With LDA, we obtain for Al4CoIrNi2 (space group Fmmm, No. 69) (remark: doubtful: it includes the strain energy of another functional's geometry) an energy relative to the Pmm2 order of 2.125 meV/atom.

Calculations on B4Fe3Mn (space group C2/m, No. 12) with HSE06 (remark: doubtful: it includes the strain energy of another functional's geometry) yield an energy relative to the Pmm2 order of 4.125 meV/atom.

Calculations on SSe2Te3Zn6 (space group Amm2, No. 38) with MS1 (remark: doubtful: it includes the strain energy of another functional's geometry) yield an energy relative to the Pmm2 order of 1.128 meV/atom.

Calculations on AgAsGa3PSe2 (space group P2, No. 3) (P2 order) with PBEsol yield an energy relative to the Pmm2 order of -1.832 meV/atom.